Calculated properties

- Co6NiAs4 (P-6m2, no. 187): DFT (r2SCAN) Vzz at the Ni nucleus 4.53 ×10²¹ V/m², asymmetry parameter of the electric field gradient at Ni 0.00, magnitude of the Ni quadrupole coupling constant 17.7 MHz, highest Ni NQR frequency 8.87 MHz
- Ca2Rh5GaB2 (P4/mbm, no. 127): DFT (r2SCAN) ⟨V_Bader⟩(Ca) 11.1 Å³, ⟨V_Bader⟩(Rh) 17.4 Å³, ⟨V_Bader⟩(Ga) 13.3 Å³, ⟨V_Bader⟩(B) 7.7 Å³
- AcTeF (P63/mmc): r2SCAN + SOC magnitude of the valence-band spin splitting 0.00 meV, linear-in-k valence-band spin-splitting parameter 0.00 eV Å, conduction-band spin splitting 0.00 meV, CB spin-splitting coefficient α 0.00 eV Å
- LaRh2Al2 (I4/mmm, no. 139): DFT (r2SCAN) width of the hyperbolic region 0.00 eV, ⟨ε2^inter⟩ (800–2500 nm) 44
- Ca3GeSe4 (Pmm2, no. 25): r2SCAN+rVV10 average Bader charge of Ca 1.49 e, average Bader charge of Ge 0.73 e, average Bader charge of Se -1.30 e
- Ni2Cu2Ga (C2/m, no. 12): DFT (r2SCAN) average Bader charge of Ni -0.16 e, average Bader charge of Cu -0.02 e, average Bader charge of Ga 0.36 e
- TlInCl2 (Amm2, no. 38): r2SCAN+rVV10 number of electrons in occupied 3p states per Cl atom 5.4, chlorine 3p band centre (filled states only, valence band top at zero) -3.31 eV
- Cr2Ge2O7 (C2/m, no. 12): r2SCAN+U energy above hull (E_hull) 111 meV per atom, ρ_calc 4.78 g/cm³
- Rb2NiS2 (Immm, no. 71): hybrid DFT (HSE06) calculated direct gap Eg^dir 3.10 eV, calculated band gap including spin-orbit coupling 2.64 eV
- PdAu4Sn (C2/m, no. 12): DFT (r2SCAN) real part of the dielectric function at 633 nm -9.3, imaginary part of the dielectric function at 633 nm 15
- Y3Mg3RhIrCu (P-6, no. 174): DFT (r2SCAN) L* 81, colour parameter a* -1, CIE 1976 b* coordinate 1, CIE 1976 a,b chroma 2
- Au4Ge (Cmmm, no. 65): DFT (r2SCAN) ħω_p (intraband, unscreened) 7.59 eV, minimum Drude plasma frequency over polarization directions 7.28 eV, quasi-static Q_LSPR (−ε1/ε2) at 633 nm 1.0, solar absorptivity of the opaque material 26 %, luminous transmittance of a 10 nm thick film 34 %, width of the hyperbolic region 0.00 eV
- Ti4Nb2Al3C3 (C2/c, no. 15): DFT (r2SCAN) volume 14.0 A^3/atom
- Sc4NiAu2Zn (R-3m): DFT (r2SCAN) ħω_p (intraband, unscreened) 4.51 eV, minimum Drude plasma frequency over polarization directions 4.13 eV, ħω of the lowest plasmon 12.36 eV, solar absorptivity of the opaque material 42 %, luminous transmittance of a 10 nm thick film 42 %, width of the hyperbolic region 0.00 eV
- ZnAlSbTe (R3m): r2SCAN+rVV10 effective mass of conduction electrons within the a–b plane 0.15 m_e, electron m* (∥ c) 0.19 m_e
- Sr2MnGaS5 (P1, no. 1): DFT (r2SCAN) elastic shear modulus 26.6 GPa, Young modulus 67.2 GPa, Poisson's ratio 0.26, ρ_calc 3.77 g/cm³, bulk modulus 47.1 GPa, elastic anisotropy index Aᵁ 0.55
- TiInBi (Fddd): DFT (r2SCAN) Ti spin moment magnitude (with SOC) 0.39 μB
- CdMoPoO6 (P-42_1m, no. 113): r2SCAN+rVV10 energy separation between the two highest valence bands 0.01 eV
- Cu2UO2(PO4)2 (C2/m, no. 12): hybrid DFT (HSE06) calculated electronic band gap 4.04 eV
- Sc2ZrGa9 (P4/mmm, no. 123): DFT (r2SCAN) absorption cross section per unit volume of a small sphere in water from 400 to 700 nm 10 μm²/μm³, absorption cross section per unit volume of a small sphere in water from 700 to 1350 nm 4.6 μm²/μm³
- SrCaCu2H6 (C2/c): DFT (r2SCAN) effective mass of holes at 2° to the bc-plane normal 0.27 m_e, hole band mass in a direction inclined at 2° to [001] 1.8 m_e, b-axis hole effective mass 2.3 m_e
- CrTiTaO6 (P4_2nm, no. 102): r2SCAN+U conduction-band effective mass 1.70 m_e
- NH4(HF)4F (I41/a): r2SCAN+rVV10 hole effective mass in the ab plane 29 m_e
- CdZnGa4S8 (P-4): DFT (r2SCAN) energy separation between the two highest valence bands 0.00 eV